formula & case & functional & remark & result \\
\hline
Ge(OH)F2-SiH3 + H2O2 reaction in water (Ge–Si bond oxidation, cluster model of SiGe) & 3 further explicit waters, etchant at 1 mol/L, multistep oxidation & ωB97M-V/SMD//B3LYP-D4 & this method missed its lab check; probably too high, as this functional overestimates saddles with a long O-O bond & Gibbs energy of the fifth transition state relative to the separated reactants (Ge-O forms, O-O breaks and 3 H transfers, 25 °C) 43.8 kJ/mol \\
the aqueous cleavage of the Ge-O bond of GeF3-OSi(OH)3 (a cluster model of a silicate of Ge) by HCl & 3 further explicit waters, etchant at 1 mol/L, its parts already together, associative path & r²SCAN-D4/SMD//B3LYP-D4 & this method missed its lab check & Gibbs free energy at 25 °C of the fifth transition structure (breaking Ge–O bond) referenced to the infinitely separated reactants -14.8 kJ mol⁻¹; G(product complex) − G(separated reactants) at 25 °C -45.8 kJ mol⁻¹ \\